Computed values

crystal  symmetry  method  bulk modulus [GPa]
Zn3Ca2O5  R3m  MACE-MPA-0 (machine-learned potential)  94